DFT results

formula, case, theory, remark, result
Rh(CH2CHCH2)(CO)2 adsorbed on Rh(111) with a precoverage of 7.9 CO nm⁻², surface cell area 1.01 nm², rev-vdW-DF2, -, Bader net charge Q_ads 0.33 e; adsorption-induced work function shift Δφ -1.33 eV; highest harmonic wavenumber of the adsorbate 3165 cm^-1
reaction NbCp(CO)4(g) + 4 SiH3Cl(g) → NbSi2(s) + 2 SiH2Cl2(g) + 5/3 CH3CCH(g) + 4 CO(g) + 19/6 H2(g), -, r2SCAN+rVV10//rev-vdW-DF2, "this method missed its lab check, putting depositions too far uphill", ΔE_elec of reaction 4.18 eV; ΔG at 200 °C with each gas at 1 bar 0.08 eV; ΔG at 300 °C with each gas at 1 bar -0.72 eV; ΔG at 400 °C with each gas at 1 bar -1.50 eV